Calculated properties

When silicon at an interstitial site (Siᵢ) in Ge (germanium) (charge state q = 0) is calculated with hybrid DFT (HSE06) (remark: from a small supercell, whose images affect the defect strongly), the distance from Si to Ge (the 5th nearest Ge) is 2.99 Å, the stretching force constant between Si and Ge (the 5th nearest Ge) is 0.9 eV/Å², the distance from Si to Ge (the 6th to 7th nearest Ge) is 3.02 Å and the stretching force constant between Si and Ge (the 6th to 7th nearest Ge) is 0.7 eV/Å².